DFT results

Task: estimate the PBEsol result for TiGeSi2N4O2 in P1 (+2.4% uniaxial strain along [010], other dimensions held).
Answer: mean NN distance 1.726 Å, minimum distance from O to its nearest neighbors 1.657 Å and longest O–neighbour distance in the first coordination sphere 1.803 Å

Task: estimate the LDA+SOC result for a sheet of HfSTe (+1.2% equibiaxial in-plane strain).
Answer: density of states within about 0.2 eV of the Fermi energy 0.206 states/eV per atom

Task: estimate the r2SCAN result for a sheet of ScTeCl (+3% biaxial strain in its plane).
Answer: strain energy 11.64 meV per atom and mean normal membrane stress (tension positive) 1.403 N/m

Q: What does PET-OMat-S+D3(BJ) (machine-learned potential) give for Sc4InN5 in I4/mmm (+3% uniaxial strain along [110])?
A: The V/N is 12 A^3/atom.